Simulation summary

At the HSE06 on r2SCAN geometries level, an O atom (bonded to 2 Ga and 2 Zn; 3.14 Å from the defect) at an O vacancy holding one H (charge +1; as H on metal; the missing O was bonded to 2 Ga and 1 Zn; nearest metals Ga at 1.8 Å, Zn at 1.9 Å, Ga at 2.6 Å, Ga at 2.7 Å and Ga at 3.7 Å) in amorphous In-Ga-Zn oxide (In:Ga:Zn = 2:1:1) (remark: such values missed their lab check; a learned potential made the glass) shows a C_Q(¹⁷O) of -3.37 MHz.
At the LAK on r2SCAN geometries level, an O atom (bonded to 3 In and 1 Zn; 2.79 Å from the defect) at an O vacancy (charge +2; the missing O was bonded to 4 In; nearest metals In at 2.3 Å, In at 2.4 Å, In at 2.5 Å, In at 2.6 Å and In at 3.6 Å) in a-In–Ga–Zn–O with cation ratio In:Ga:Zn = 3:1:1 (remark: such values missed their lab check; a learned potential made the glass; the sign means little, as η is near 1) shows a C_Q(¹⁷O) of 2.57 MHz.
According to r²SCAN, an O atom (bonded to 1 In, 1 Ga and 1 Zn at 1.82 to 2.09 Å) in a-In–Ga–Zn–O with cation ratio In:Ga:Zn = 2:1:2 (non-defective cell, melt-quench realization 4) (remark: such values missed their lab check; a learned potential made the glass) has a C_Q(¹⁷O) of 4.74 MHz and a η (EFG) of 0.30.
According to r²SCAN, an O atom (bonded to 3 In and 1 Zn; 2.62 Å from the defect) at interstitial H (charge -1; as H on metal; nearest metals Zn at 1.7 Å, In at 2.1 Å, Zn at 2.9 Å, Ga at 3.0 Å and In at 3.2 Å) in amorphous InGaZnO₄ (a-InGaZnO₄) (remark: such values missed their lab check; a learned potential made the glass; usually not the lowest form at this charge; includes a lasting rearrangement of the glass) has a C_Q(¹⁷O) of 2.25 MHz and a η (EFG) of 0.06.
According to HSE06 on r2SCAN geometries, an O atom (bonded to 3 In; 3.13 Å from the defect) at an O vacancy holding two H (charge 0; as two H on metals; the missing O was bonded to 3 In and 1 Ga; nearest metals In at 2.2 Å, In at 2.2 Å, In at 2.2 Å, Ga at 2.3 Å and In at 3.1 Å) in a-In–Ga–Zn–O with cation ratio In:Ga:Zn = 4:1:1 (remark: such values missed their lab check; a learned potential made the glass) has a C_Q(¹⁷O) of 5.88 MHz.
At the HSE06 on r2SCAN geometries level, an O atom (bonded to 2 In and 2 Zn; 3.70 Å from the defect) at interstitial H (charge +1; as a hydroxyl; nearest metals In at 2.6 Å, In at 2.6 Å, In at 2.7 Å, In at 2.8 Å and Zn at 3.5 Å) in a-In–Ga–Zn–O with cation ratio In:Ga:Zn = 5:1:6 (remark: such values missed their lab check; a learned potential made the glass; includes a lasting rearrangement of the glass) shows a C_Q(¹⁷O) of -1.98 MHz.
According to LAK on r2SCAN geometries, an O atom (of a hydroxyl; neighbours Zn at 2.06 Å (which has 3 O), In at 2.27 Å (6 O), In at 2.34 Å (6 O); H at 0.968 Å; 0.97 Å from the defect) at interstitial H (charge -1; as a hydroxyl; nearest metals Zn at 2.3 Å, In at 2.6 Å, Ga at 2.7 Å, In at 2.8 Å and Ga at 2.8 Å) in a-In–Ga–Zn–O with cation ratio In:Ga:Zn = 1:1:4 (remark: such values missed their lab check; a learned potential made the glass; it may ionize in a larger cell; metals trap two of the electrons, and in HSE06 such forms are almost never as stable as charge +1) has a C_Q(¹⁷O) of -6.74 MHz and a η (EFG) of 0.54.
According to HSE06 on r2SCAN geometries, an O atom (neighbours In at 2.14 Å (which has 5 O), In at 2.17 Å (5 O), In at 2.22 Å (5 O), In at 2.31 Å (6 O); 2.76 Å from the defect) at an O vacancy holding one H (charge +1; as H on metal; the missing O was bonded to 2 In and 1 Ga; nearest metals Ga at 2.0 Å, In at 2.4 Å, In at 2.7 Å, In at 3.1 Å and In at 3.3 Å) in a-In–Ga–Zn–O with cation ratio In:Ga:Zn = 10:1:1 (remark: such values missed their lab check; a learned potential made the glass; the sign means little, as η is near 1) has a C_Q(¹⁷O) of 2.92 MHz and a η (EFG) of 0.89.
According to r²SCAN, an O atom (bonded to 2 In and 2 Zn; 3.53 Å from the defect) at interstitial H (charge +1; as a hydroxyl; nearest metals Zn at 2.3 Å, Zn at 2.4 Å, In at 2.4 Å, Zn at 2.4 Å and In at 2.8 Å) in amorphous indium zinc oxide with an atomic In:Zn ratio of 1:2 (remark: such values missed their lab check; a learned potential made the glass) has a C_Q(¹⁷O) of 3.10 MHz and a η (EFG) of 0.22.
According to r²SCAN, an O atom (bonded to 3 Ga and 1 Zn; to 2 Ga and 1 Zn without the defect; 2.83 Å from the defect) at interstitial H (charge -1; as H on metal; nearest metals Ga at 1.6 Å, Zn at 1.8 Å, Ga at 2.9 Å, Ga at 3.2 Å and Zn at 3.2 Å) in amorphous gallium zinc oxide with an atomic Ga:Zn ratio of 2:1 (remark: such values missed their lab check; a learned potential made the glass; usually not the lowest form at this charge; includes a lasting rearrangement of the glass) has a C_Q(¹⁷O) of 3.15 MHz and a η (EFG) of 0.89.
At the LAK on r2SCAN geometries level, an O atom (bonded to 1 In and 3 Zn; 3.27 Å from the defect) at an O vacancy (charge 0; the missing O was bonded to 4 Zn; nearest metals Zn at 1.5 Å, Zn at 1.8 Å, Zn at 2.0 Å, Zn at 2.4 Å and Zn at 3.2 Å) in amorphous indium zinc oxide with an atomic In:Zn ratio of 1:5 (remark: such values missed their lab check; a learned potential made the glass) shows a C_Q(¹⁷O) of -1.85 MHz.
According to HSE06 on r2SCAN geometries, an O atom (bonded to 1 In and 3 Zn; 3.91 Å from the defect) at an O vacancy (charge 0; the missing O was bonded to 1 In, 2 Ga and 1 Zn; nearest metals Ga at 1.5 Å, In at 1.9 Å, Zn at 2.0 Å, Ga at 2.4 Å and In at 3.2 Å) in a-In–Ga–Zn–O with cation ratio In:Ga:Zn = 2:1:3 (remark: such values missed their lab check; a learned potential made the glass; the sign means little, as η is near 1) has a C_Q(¹⁷O) of 3.23 MHz.